HSE06 gives interstitial H near the interface of amorphous HfO2 on amorphous In3GaZn2O8 (3.0 Å into the amorphous In3GaZn2O8 from interface 1, bonded to 1 O at charge +1, bonded to 1 Hf + 1 Zn at charge -1) (remark: one site in one model) a total spin magnetisation in charge state 0 of 1 μB, an IAO-based partial atomic charge on H at total charge 0 of 0.05 e and a peak single-atom spin from Hirshfeld population analysis, on H, in the 0 charge state of 0.60 μB.
HSE06 predicts that an adatom of Au on the Se face on free-standing monolayer MoSSe (Janus 2H) (remark: such sites, shapes and spins missed their lab check) has a spin magnetic moment per supercell, charge state +1 of 0.0 μB, a nearest-neighbor distance of the Au atom (to Se) in the +1 charge state of 2.71 Å, an out-of-plane height of Au above the monolayer's outer atomic plane in the +1 charge state of 1.97 Å, a Bader partial charge on the Au atom, cell charge +1 of 0.27 e, a spin magnetic moment per supercell, charge state 0 of 1 μB and a nearest-neighbor distance of the Au atom (to Se) in the 0 charge state of 2.85 Å.
HSE06 gives an adatom of O on free-standing monolayer 2H-WTe2 (remark: the same atoms are lower as another defect; such sites, shapes and spins missed their lab check) a spin magnetic moment per supercell, charge state 0 of 0.0 μB, a nearest-neighbor distance of the O atom (to Te) in the 0 charge state of 1.82 Å, an out-of-plane height of O above the monolayer's outer atomic plane in the 0 charge state of 1.52 Å, a Bader partial charge on the O atom, cell charge 0 of -1.10 e, a spin magnetic moment per supercell, charge state -1 of 1 μB and a nearest-neighbor distance of the O atom (to Te) in the -1 charge state of 1.83 Å.
HSE06 gives Au adatom defect on a suspended 1T-HfS2 monolayer (remark: such sites, shapes and spins missed their lab check) a spin magnetic moment per supercell, charge state +1 of 0.0 μB, a nearest-neighbor distance of the Au atom (to S) in the +1 charge state of 2.27 Å, an out-of-plane height of Au above the monolayer's outer atomic plane in the +1 charge state of 0.76 Å, a Bader partial charge on the Au atom, cell charge +1 of 0.10 e, a spin magnetic moment per supercell, charge state -1 of 0.0 μB and a nearest-neighbor distance of the Au atom (to Hf) in the -1 charge state of 2.69 Å.
HSE06 predicts that interstitial H near the Al2O3/Al0.25Ga0.75N(0001) interface (3.8 Å inside the amorphous Al2O3 from interface 1, where it meets the Ga face (0001) of Al0.25Ga0.75N, charge +1 geometry bonded to 1 O, charge -1 geometry bonded to 2 Al) (remark: one site in one model) has a total spin magnetisation in charge state 0 of 1 μB, an IAO-based partial atomic charge on H at total charge 0 of 0.00 e and a peak single-atom spin from Hirshfeld population analysis, on O, in the 0 charge state of 0.30 μB.
HSE06+D3(BJ) gives an O DB (two Hf backbonds) + H near the a-HfO2/ML-WSe2 interface (1.2 Å into the a-HfO2 from interface 2) (remark: one site in one model) a total spin magnetisation in charge state 0 of 0.00 μB.
HSE06 predicts that an O vacancy with added 2 H near the interface of orthorhombic Hf0.5Zr0.5O2(100) on amorphous SiO2 (0.7 Å into the orthorhombic Hf0.5Zr0.5O2 from interface 1) (remark: one site in one model) has a total spin magnetisation in charge state +2 of 0.00 μB.
HSE06 predicts that an O vacancy with added N near the interface of amorphous HfO2 on amorphous InGa3Zn2O8 (1.0 Å into the amorphous HfO2 from interface 1) (remark: one site in one model) has a total spin magnetisation in charge state +3 of 0.00 μB, a d_min of the N atom (bond to O, q = +3) of 1.424 Å and an IAO-based partial atomic charge on N at total charge +3 of -0.25 e.
HSE06 predicts that vacant O site near the junction of Al2O3 with the (001) surface of Si (interface 1: Al2O3/top Si(001) face, depth into amorphous Al2O3: 2.8 Å, site coordination: 3 Al) (remark: one site in one model) has a total spin magnetisation in charge state +2 of 0.00 μB and a closest Al–Al distance across the vacancy at charge +2 of 3.25 Å.
HSE06 gives an O vacancy near the interface of amorphous HfO2 on amorphous InGaZnO4 (5.1 Å into the amorphous InGaZnO4 from interface 1, at a site bonded to 2 Ga + 1 In + 1 Zn) (remark: one site in one model) a total spin magnetisation in charge state +1 of 1 μB, a closest Ga–Ga distance across the vacancy at charge +1 of 3.07 Å and a peak single-atom spin from Hirshfeld population analysis, on Ga, in the +1 charge state of 0.37 μB.
HSE06 predicts that a Si vacancy near the interface of SiO2 on 4H-SiC(11-20) (interface 2, 2.2 Å deep in SiC (4H polytype), site with C coordination number 4) (remark: one site in one model; the defect moves or rebonds away from this site) has a total spin magnetisation in charge state -2 of 0.00 μB and a closest C–C distance across the vacancy at charge -2 of 1.61 Å.
HSE06 gives S on Mo's site in free-standing monolayer MoS2 (2H) under 2% biaxial tension (remark: such sites, shapes and spins missed their lab check) a spin magnetic moment per supercell, charge state +1 of 1 μB, a spin magnetic moment per supercell, charge state 0 of 0.0 μB and a spin magnetic moment per supercell, charge state -1 of 1 μB.
HSE06 gives Sn replacing Ga, plus added H, near the interface of an amorphous Al2O3 layer on amorphous InGa3Zn2O8 (6.3 Å into the a-InGa3Zn2O8 from interface 1) (remark: one site in one model; its depth differs with its charge) a total spin magnetisation in charge state +2 of 0.00 μB.
HSE06 gives vacant O site near the boundary between non-crystalline ZrO2 and non-crystalline Al2O3 (at a depth of 0.5 Å in amorphous Al2O3 from interface 2, with 2 Al and 1 Zr nearest neighbors) (remark: one site in one model) a total spin magnetisation in charge state 0 of 0.00 μB and a smallest Al-Zr spacing across the vacancy for defect charge 0 of 2.89 Å.
HSE06 predicts that V_O + S near the interface of a-Al2O3 on a-InGaZnO4 (0.6 Å into the a-Al2O3 from interface 1) (remark: one site in one model) has a total spin magnetisation in charge state +1 of 1 μB, a d_min of the S atom (bond to Al, q = +1) of 2.488 Å, an IAO-based partial atomic charge on S at total charge +1 of -0.16 e and a peak single-atom spin from Hirshfeld population analysis, on S, in the +1 charge state of 0.56 μB.
HSE06 predicts that interstitial-type H defect near the boundary of non-crystalline HfO2 on non-crystalline Al2O3 (site in a-HfO2 at 4.5 Å from interface no. 2, bound to 1 O in the +1 state and to 2 Hf in the -1 state) (remark: one site in one model) has a total spin magnetisation in charge state -1 of 0.00 μB, a d_min of the H atom (bond to Hf, q = -1) of 1.978 Å and an IAO-based partial atomic charge on H at total charge -1 of -0.31 e.